First-principles data

[r2SCAN + 3- and 4-phonon and isotope scattering] c-In2O3 (remark: not checked against measurements): average phonon scattering rate at 0.5 THz and 300 K = 2.6 ns⁻¹, average phonon scattering rate at 1 THz and 300 K = 13 ns⁻¹, average phonon scattering rate at 1.5 THz and 300 K = 30 ns⁻¹, average phonon scattering rate at 2 THz and 300 K = 53 ns⁻¹, average phonon scattering rate at 3 THz and 300 K = 110 ns⁻¹, average phonon scattering rate at 4 THz and 300 K = 190 ns⁻¹